Simulation summary

DFT (PBEsol) gives Au2Ag3NiIn2 [Amm2, orthorhombic] a ΔEf of -0.1 eV/atom. HSE06 hybrid DFT predicts that Ag2CoGeSe4 [Pmn21, orthorhombic] (spin spiral with a rotation angle of 90°) has a maximum spin magnetic moment on a single atom of 2.393 μ_B.